{"compound": "HfZn₂Zr", "space_group": "P4mm", "method": "PW91", "remark": "doubtful: it includes the strain energy of another functional's geometry", "formation energy from the elements [eV per atom]": -0.16}
{"compound": "PbS₂", "space_group": "I4/mcm", "system": "Sᵢ⁰, 24-atom cell, S-rich growth conditions", "method": "GGA-PBEsol", "formation energy [eV]": 1.40}
{"compound": "LiMnO₄P (100) surface", "space_group": "I4̄", "system": "film 7.2 angstroms in thickness", "method": "GGA-PBEsol", "electron affinity [eV]": 3.99}
{"compound": "zinc-blende GaP", "system": "P_Ga⁰, 32-atom cell, P-rich growth conditions", "method": "r2SCAN+D3(BJ)", "remark": "doubtful: it includes the strain energy of another functional's geometry", "formation energy [eV]": 2.23}